{"compound": "Y₄HfN₅ (yttrium hafnium nitride)", "space_group": "I4/m, no. 87", "system": "(110) face, 16.0 Å film", "method": "r2SCAN", "electronic DOS in a window of about ±0.2 eV centered on the Fermi energy [states/eV per atom]": 0.235}